Computed values

optB88-vdW//rev-vdW-DF2 gives dissociation of adsorbed CO into C* and O* on Ru(0001) (remark: not checked against measurements) a reaction energy E_rxn, non-interacting separate adsorbates of -0.18 eV.
ωB97M-V//r²SCAN+rVV10 predicts that the reaction O-H* + Mo(cht)(CO)3 → O-Mo(CO)3(cht·H)* (Mo(cht)(CO)3 = tricarbonyl(cycloheptatriene)molybdenum) on OH-terminated amorphous SiO2 (4.1 OH nm⁻²) (surface cell area 1.45 nm²) (remark: not checked against measurements; one patch of a glass that a learned potential made; the slab has a lower form) has a reaction energy from the separated reactants to the adsorbed products of -1.28 eV.
RPBE//rev-vdW-DF2 gives the loss of one Br atom from adsorbed SiH2Br to the Mo(321) surface, leaving SiH2* and Br* (remark: not checked against measurements) a reaction energy E_rxn, non-interacting separate adsorbates of -1.51 eV.
HSE06-D3(BJ)//r²SCAN+rVV10 with a ωB97M-V cluster correction gives the reaction Si-H* + SnCl4 → Si-Cl* + SnHCl3 on H/Si(100)-(2×1) at one H per dimer atom (surface cell area 1.18 nm²) (remark: not checked against measurements) a reaction energy from the separated reactants to the adsorbed products of -0.68 eV, a reaction energy from the separated reactants to the separated products of -0.27 eV and an energy of desorption of the volatile product of 0.41 eV.